Calculated properties

crystal; symmetry; method; theoretical direct band gap [eV]
ScGaN2; P3m1; PBEsol; 2.283